Task: estimate the DFT (r2SCAN) result for Mg8PdBi2 in C2/m.
Answer: ε′(633 nm) -0.51 and imaginary dielectric function ε2(633 nm) 20

Q: What does DFT (r2SCAN) give for Zr2AgZn in P4/mmm?
A: The ε′(633 nm) is -4.2 and the imaginary dielectric function ε2(633 nm) is 15.

Task: estimate the DFT (r2SCAN) result for Sc2HfZr5 in I4mm.
Answer: volume dependence of the magnetic moment, ∂ln m/∂ln V 5.29 and incompressibility K 79.0 GPa

Task: estimate the hybrid DFT (HSE06) result for NbSeCl in R3m.
Answer: computed bandgap energy 1.48 eV

Q: What does DFT (r2SCAN) give for Sr2La4Sn3O2 in I4/mmm?
A: The elastic constant C11 is 96.4 GPa, the elastic constant C12 is 46.1 GPa, the elastic constant C13 is 26.3 GPa, the elastic constant C33 is 90.5 GPa, the elastic constant C44 is 22.8 GPa and the elastic constant C66 is 41.7 GPa.

Q: What does hybrid DFT (HSE06) give for C9H5O5Re in P-1?
A: The computed minimum vertical gap between the valence and conduction bands is 4.35 eV, the computed electronic band gap Eg with SOC included is 4.21 eV and the computed minimum direct band gap with spin-orbit coupling is 4.27 eV.

Task: estimate the DFT (r2SCAN) result for MgCdS2 in C2/m.
Answer: mean atoms-in-molecules (AIM) charge on Mg 1.71 e, mean atoms-in-molecules (AIM) charge on Cd 1.03 e and mean atoms-in-molecules (AIM) charge on S -1.37 e

Task: estimate the DFT (r2SCAN) result for La4CoAg in P21/m.
Answer: mean atoms-in-molecules (AIM) charge on La 0.78 e, mean atoms-in-molecules (AIM) charge on Co -1.70 e and mean atoms-in-molecules (AIM) charge on Ag -1.42 e

Q: What does DFT (r2SCAN) give for Gd2Hf2O7 in C2/m?
A: The modulus of elasticity in shear is 30.6 GPa, the elastic modulus is 84.1 GPa, the Poisson's coefficient ν is 0.37, the calculated density is 7.12 g/cm3, the incompressibility K is 98.4 GPa and the AU is 4.2.

Q: What does DFT (r2SCAN) give for FeCoP in Pnma?
A: The volume dependence of the magnetic moment, ∂ln m/∂ln V is 1.20 and the incompressibility K is 182 GPa.

Q: What does r2SCAN+rVV10 give for Cs3Sm2BiTe6 in C2/m?
A: The conduction-band density-of-states effective mass is 1.3 m0, the 300 K effective density of conduction-band states NC is 3.9e+19 per cm³, the energy offset of the second conduction band from the first is 0.20 eV, the hole mass is 1.7 m0, the hole density-of-states effective mass is 3.7 m0 and the hole effective density of states (Nv) at 300 K is 1.8e+20 per cm³.

Task: estimate the hybrid DFT (HSE06) result for FrBe2F5 in C2.
Answer: computed minimum vertical gap between the valence and conduction bands 8.98 eV, computed electronic band gap Eg with SOC included 8.42 eV and computed minimum direct band gap with spin-orbit coupling 8.58 eV

Q: What does DFT (r2SCAN) give for LaMgMnGe2 in I-4m2?
A: The lanthanum 5d occupation number per atom is 2.3, the mean energy of the filled lanthanum 5d states measured from the Fermi level is -2.53 eV, the lanthanum 4f occupation number per atom is 0.2, the mean energy of the filled lanthanum 4f states measured from the Fermi level is -1.75 eV, the manganese 3d occupation number per atom is 5.6 and the mean energy of the filled manganese 3d states measured from the Fermi level is -3.39 eV.

Q: What does r2SCAN+rVV10 give for FeSe in P2/c?
A: The formation energy from the elements is -0.35 eV atom⁻¹.
When FeSe (P4/nmm) is measured, the formation enthalpy is -75.3 kJ/mol (298 K).

Q: What does GW (G₀W₀@r2SCAN) give for B1 AgBr?
A: The computed minimum vertical gap between the valence and conduction bands is 4.10 eV, the Z(VBM) is 0.78, the Z factor at the conduction band edge is 0.82 and the computed minimum direct band gap with spin-orbit coupling is 3.95 eV.
In experiments on AgBr (phase not stated), the smallest direct gap is 4.44 eV (4.2 K, exciton peak plus binding energy, optical absorption).

Q: What does DFT (r2SCAN) give for Ca3Ni7C2 in R-3m?
A: The mean atoms-in-molecules (AIM) charge on Ca is 1.27 e, the mean atoms-in-molecules (AIM) charge on Ni is -0.26 e and the mean atoms-in-molecules (AIM) charge on C is -1.00 e.